Simulation summary

pristine rutile GeO₂(110), etch step CH3Cl(g) → CH3 (on 1 O) + Cl (on 1 Ge) (CH3Cl breaking its C-Cl bond), 1.07 nm² cell | r²SCAN+rVV10 (remark: sensitive to the slab's thickness; charges from the smooth valence density) | q_Bader(TS) summed over the atoms from the gas: 0.09 e | Σq_Bader (gas-derived atoms, products adsorbed): 0.08 e
hydrogen-terminated 4H-SiC(0001̄) with one C-H bond per top-layer C atom, etch step F2(g) → F (on a further H) + F (on the site's neighbour Si), with the surface's C-Si and C-H parted, which frees HF (the first reaction of F2 near the C-Si back bond of (*Si)3CH), 0.98 nm² cell | r²SCAN+rVV10 (remark: on the hexagonally stacked one of this polytype's two terraces; the path was followed in a higher electronic state; charges from the smooth valence density) | Σq_Bader (gas-derived atoms, products adsorbed): -1.66 e
bare GaP(110), etch step *GaCl2 + Cl2(g) → *GaCl2-Cl + Cl (on 1 P), where Cl is shared with Ga (Cl2 splitting its Cl-Cl bond; once the site has reacted with 2 Cl2), 1.25 nm² cell | r²SCAN+rVV10 (remark: the molecule first splits at other atoms; the saddle covers only a later part of the step; charges from the smooth valence density) | q_Bader(TS) summed over the atoms from the gas: -1.15 e
pristine α-Al₂O₃(0001), etch step CF3I(g) → CF3 (on 1 O) + I (on 1 Al), with the surface's O-Al and O-Al formed (CF3I breaking its C-I bond), 1.37 nm² cell | r²SCAN+rVV10 (remark: the saddle may be that of another motion; charges from the smooth valence density) | q_Bader(TS) summed over the atoms from the gas: -0.01 e
α-SiO₂ (quartz) (101̄0) with 7.6 vicinal Si–OH per nm², etch step (*O)3SiF + Cl2(g) → (*O)2SiClF + *OCl (Cl2 breaking the Si-O back bond), 1.31 nm² cell | r²SCAN+rVV10 (remark: the reference surface relaxed to a lower form; charges from the smooth valence density) | q_Bader(TS) summed over the atoms from the gas: -0.42 e | Σq_Bader (gas-derived atoms, products adsorbed): -0.51 e
bare In₀.₅Ga₀.₅As(110) slab, etch step *AsH + HCl(g) → Cl (on 1 In) + *AsH-H (HCl splitting its H-Cl bond; once the site has reacted with 1 HCl), 1.46 nm² cell | r²SCAN+rVV10 (remark: the alloy is an ordered stand-in; charges from the smooth valence density) | q_Bader(TS) summed over the atoms from the gas: -0.33 e | Σq_Bader (gas-derived atoms, products adsorbed): -0.85 e